{"formula": "ordered Ge0.625Si0.375", "sg": "Pmm2", "case": "+1.5% [100] uniaxial strain", "xc": "GFN1-xTB (tight binding)", "elastic strain energy [meV/atom]": 1.628, "axial stress under uniaxial loading (tensile positive) [GPa]": 1.464}
{"formula": "ordered In0.5Ga0.5Se", "sg": "I222", "case": "+0.5% [010] uniaxial strain", "xc": "MACE-MPA-0 (machine-learned potential)", "elastic strain energy [meV/atom]": 0.077, "axial stress under uniaxial loading (tensile positive) [GPa]": 0.182}